When PtBe4Al (space group F-43m) is calculated with DFT-r2SCAN, the formation energy is -0.5 eV/atom.
When Er2PdSi3 (space group P6/mmm) is calculated with DFT-r2SCAN, the formation energy is -0.9 eV/atom.
When CsGaO2 (space group Fd-3m) is calculated with DFT-HSE06, the calculated band gap is 4.8 eV.
When Er3InS6 (space group Pnnm) is calculated with DFT-r2SCAN, the bulk modulus is 89 GPa.
We ran DFT-r2SCAN on Sr5Ti5O13 (space group P4/m) and found that its bulk modulus is 138 GPa.
We ran DFT-r2SCAN on D03-ordered triiron aluminide(331) surface and found that its work function is 4.3 eV.
When a neutral Te vacancy in Y3GaTe2 (space group C2/m) is calculated with r²SCAN+rVV10, the change of the net moment by a vacancy is 0.00 μB.
When In2BiSe (space group P-3m1) is calculated with r²SCAN+rVV10, the net magnetic moment is 0.0 μB/atom.
When ordered Ge0.5Si0.5O2(100) surface (space group I-4) is calculated with DFT-r2SCAN, the surface energy is 1.2 J/m2.
When CdIn2SiAs4 (space group I-4) is calculated with r²SCAN+rVV10, the mean surface energy of the equilibrium shape is 0.74 J/m², the share of the equilibrium shape on its main form of face is 64 %, the flatness of the equilibrium shape is 1.06, the elongation of the equilibrium shape is 1, the sphericity of the equilibrium shape is 0.93 and the formation energy of a 5 nm particle is -0.099 eV per atom.
We ran BEEF-vdW, on RPBE's structures on Cu2HgS3(011) surface (space group Imm2) and found that its adsorption energy of H by BEEF-vdW is -0.19 eV.
We ran DFT-r2SCAN on TbNi2Ge2(116) surface (space group I4/mmm) (no spin) and found that its work function is 4.1 eV.